Co2RhSe4 (space group P-1); r²SCAN; mean Bader charge (Co): 0.59 e; mean Bader charge (Rh): 0.30 e; mean Bader charge (Se): -0.37 e